With r2SCANh, we obtain for HgTi2O5 [P-1] an electronic permittivity of 3.42, a lowest optical vibration at Γ of 29 cm⁻¹ and a highest vibration at Γ, with the longitudinal shift of 983 cm⁻¹. In experiments on CrVO4 (CrVO4 type, Cmcm), the ordered moment is 2.1 μB (for Cr, neutron diffraction). With r2SCAN+U, we obtain for chromium vanadate (CrVO4) [C2/m] a largest atomic moment of 2.32 μB, a magnetisation of 0.51 T and a lead of parallel spins over the best other order of 1.1 meV per magnetic atom. Calculations on Al3Hf2TiW [P6mm] with r2SCAN yield a net magnetic moment of 0.00 μB per atom. Calculations on B20 manganese monosilicide with r2SCAN, quasi-harmonic to first order yield a mean linear thermal expansion at 300 K by r2SCAN of 9.4 10⁻⁶/K, a mean linear thermal expansion from 300 to 1000 K by r2SCAN of 10.4 10⁻⁶/K, a mean Grüneisen parameter at 300 K by r2SCAN of 1.61 and a thermal pressure coefficient at 300 K by r2SCAN of 4.89 MPa/K. Calculations on SrLaMoTcO6 [P21] with r2SCAN+U yield a volume of 12.9 Å³ per atom. Calculations on NiPt2Sn4 [R-3m] with r2SCAN yield a net magnetic moment of 0.00 μB per atom. Calculations on Au4WO5 [I-4] with r2SCAN+U yield a volume of 19.2 Å³ per atom. In experiments on AlB2 (P6/mmm), the density is 3.15 g/cm³ (X-ray). Calculations on aluminum diboride (AlB2) [Immm] with r2SCAN yield a density of 2.94 g/cm³, an energy above competing phases of 108 meV/atom, a cohesive energy of 5.27 eV/atom and a states at Fermi level of 0.17 per eV per atom. Calculations on a (01-18) slab of Al2LaNdO6 [R32] with r2SCAN yield a surface energy of 1.64 J/m². Calculations on Co6CuFe [Fm-3m] with phonons alone in PBEsol, with the spins held in order, at 300 K yield a phonon-limited resistivity at 300 K of 3.89 μΩ cm and a phonon-limited mean free path of electrons at 300 K of 40.2 nm. With phonons alone in r2SCAN, at 300 K, we obtain for AlCu3Mg2 [R-3m] (spin-orbit: if heavy) a phonon-limited resistivity at 300 K of 5.75 μΩ cm and a mean free path of electrons at 300 K in r2SCAN, with any correction for spin-orbit coupling of 23.4 nm. With r2SCAN, we obtain for AlBeLiO3 [R3m] a density of 3.29 g/cm³, an energy above competing phases of 27 meV/atom and a cohesive energy of 5.86 eV/atom. Calculations on Fe5Ni4Si18 [I4/mmm] with r2SCAN yield a bulk modulus of 187 GPa. With Boltzmann equation in the hybrid HSE06, we obtain for CrFeO3 [R-3] (remark: without scattering by spins) a ratio of the best direction's lattice thermal conductivity to the worst's at 300 K by the Boltzmann equation in HSE06 of 1.00, a lattice thermal conductivity in its worst direction at 300 K by the Boltzmann equation in HSE06 of 15.36 W/(m K) and a mean lattice thermal conductivity in HSE06 at 300 K of 15.4 W/(m K). Calculations on ordered Ga0.25Al0.75N [I-42m] (temperature: 300) with Boltzmann equation in r2SCAN yield a mean lattice thermal conductivity at 300 K by the Boltzmann equation in r2SCAN of 107.62 W/(m K), a lattice thermal conductivity in r2SCAN at 300 K in the worst direction of 104 W/(m K), a ratio of the best direction's lattice thermal conductivity to the worst's at 300 K by the Boltzmann equation in r2SCAN of 1.05, a mean width of the phonons, as a share of their frequency, at 300 K by the Boltzmann equation in r2SCAN of 0.25 % and a share of the lattice thermal conductivity that is tunnelling between modes at 300 K by the Boltzmann equation in r2SCAN of 0.25 %. With r2SCAN+U, we obtain for Cu3Co2ScO6 [P63/mcm] a bulk modulus of 176 GPa. Calculations on tantalum trisulfide (TaS3) [P2_1/m] with vdW-DF3-opt2 yield a net magnetic moment of 0.00 μB per atom. As measured, BaSnO3 (Pm-3m) has a thermal conductivity of 9.7 W/(m K) (ceramic, 298 K, 95% dense, laser flash). With r2SCAN, we obtain for perovskite barium stannate (temperature: 300, grain: 20) a lattice thermal conductivity in its best direction at 300 K by the Boltzmann equation in r2SCAN of 8.71 W/(m K), a mean lattice thermal conductivity with one isotope of each element at 300 K by the Boltzmann equation in r2SCAN of 8.81 W/(m K), a share of the heat-carrying phonons' scattering that is by four-phonon collisions at 300 K by the Boltzmann equation in r2SCAN of 11.5 %, a free path beyond which half of the heat is carried at 300 K by the Boltzmann equation in r2SCAN of 16.2 nm, a lattice thermal conductivity along a at 300 K by the Boltzmann equation in r2SCAN of 8.71 W/(m K) and a lattice thermal conductivity along b at 300 K by the Boltzmann equation in r2SCAN of 8.71 W/(m K). With r2SCAN, we obtain for B4Cr3Ge [P-6m2] a net magnetic moment of 0.00 μB per atom. With r2SCAN+rVV10, we obtain for TlCuHfTe3 [P21/m] a formation energy of -0.62 eV per atom. Calculations on a (101) slab of Cs4O7Ti2Tl2 [P2_1/c] with r2SCAN yield a surface energy of 0.17 J/m². Calculations on BaBeNd2O5 [I4/mcm] (temperature: 300) with r2SCAN yield a lattice thermal conductivity along c at 300 K by the Boltzmann equation in r2SCAN of 6.00 W/(m K). With r2SCAN, we obtain for a (101) slab of GeO6Si2 [C2/c] an ionization potential of 8.38 eV. Calculations on HgTe2 [P3221] (carriers: holes, per-atom: 0.1) with r2SCAN yield a superconducting temperature with 0.1 holes per atom in r2SCAN of 3.9 K, a superconducting temperature by anisotropic theory with 0.1 holes per atom in r2SCAN of 4.4 K, an electron-phonon coupling λ with 0.1 holes per atom in r2SCAN of 0.95 and a logarithmic mean energy of the phonons that couple with 0.1 holes per atom in r2SCAN of 5.5 meV. With r2SCAN+rVV10, we obtain for the (001) surface of NaCa2Lu2AsSe2S2 [C2/m] a surface energy of 0.74 J/m². Calculations on AgAuGa2Te4 [I-4] with r2SCAN+rVV10 yield a net magnetic moment of 0.00 μB per atom. Calculations on the (001) surface of Na2InAlSn4 [C2] with r2SCAN yield a surface energy of 0.67 J/m². With r2SCAN, intrinsic part, bands filled at 300 K, we obtain for AcPtPb [P-6m2] a spin Hall conductivity in r2SCAN with the spin along its own flow of 564 ħ/e S/cm and a spin Hall conductivity in r2SCAN of 474 ħ/e S/cm. Calculations on AlGaO4Zn [Imma] with DD-r2SCANH with spin-orbit coupling yield an excess of the least direct gap over the band gap by DD-r2SCANH of 0.08 eV. In experiments on BiO2 (C2/c), the optical gap is 2.0 eV (monoclinic, powder, UV-Vis diffuse reflectance). Calculations on bismuth dioxide (BiO2) [C2/c] with HSE06 yield a calculated least direct gap of 2.39 eV. Measurements on V2O5 (Pmmn) find a thermal conductivity of 4.4 W/(m K) (298 K). With r2SCAN+U, we obtain for gamma′-V2O5 [Pnma] (temperature: 300) a lattice thermal conductivity in its best direction at 300 K by the Boltzmann equation in r2SCAN+U of 3.44 W/(m K), a mean lattice thermal conductivity with one isotope of each element at 300 K by the Boltzmann equation in r2SCAN+U of 2.13 W/(m K), a share of the heat-carrying phonons' scattering that is by four-phonon collisions at 300 K by the Boltzmann equation in r2SCAN+U of 20.2 %, a free path beyond which half of the heat is carried at 300 K by the Boltzmann equation in r2SCAN+U of 4.0 nm, a lattice thermal conductivity along a at 300 K by the Boltzmann equation in r2SCAN+U of 1.26 W/(m K) and a lattice thermal conductivity along b at 300 K by the Boltzmann equation in r2SCAN+U of 3.44 W/(m K). Calculations on O4PtTi [Pnma] with r2SCAN yield a formation energy of -1.89 eV per atom.